Simulation summary

formula  symmetry  method  enthalpy of formation [eV/atom]  expt.
FeBr2  Pnma  r²SCAN+U+rVV10  -0.8  FeBr2 (P-3m1): formation enthalpy = -250 kJ/mol, or -0.864 eV/atom (298 K)